Computed values

According to r2SCAN meta-GGA, La6Sb5Se in C2/m (remark: doubtful) has an electronic density of states near the Fermi level (within about 0.4 eV) of 0.241 states/eV per atom. At the DFT (PBEsol) level, a neutral Pt-on-Si antisite (PtSi) in ScPt₅Si in P4/mmm (28 atoms per supercell) shows an electronic density of states near the Fermi level (within about 0.4 eV) of 0.509 states/eV per atom. At the DFT (PBEsol) level, Pd substituting for Pt (14-fold site) in Pt3Ni4Ge4 in P3m1 (1 in 9) shows an electronic density of states near the Fermi level (within about 0.4 eV) of 0.487 states/eV per atom. According to OFR2, a neutral Si-site vacancy (VSi) (site 4 of 6) in GeSi₆C₆Sn in Cm (42 atoms per supercell) has an electronic density of states near the Fermi level (within about 0.4 eV) of 0.185 states/eV per atom. According to vdW-DF2, InAl₈ in I4/mmm (remark: doubtful) has an electronic density of states near the Fermi level (within about 0.4 eV) of 0.454 states/eV per atom. According to r²SCAN+rVV10, a neutral Ni-site vacancy (VNi) (next to 4 Si) in PtNi₃Si₅ in P3m1 (36 atoms per supercell) has an electronic density of states near the Fermi level (within about 0.4 eV) of 0.263 states/eV per atom. At the DFT (PBEsol) level, La₄P₃F in Cmmm shows an electronic density of states near the Fermi level (within about 0.4 eV) of 0.415 states/eV per atom. According to DFT (PBEsol), a neutral In-site vacancy (VIn) (4-fold site) in RhIn₂S₄ in Imma (28 atoms per supercell) has an electronic density of states near the Fermi level (within about 0.4 eV) of 0.166 states/eV per atom.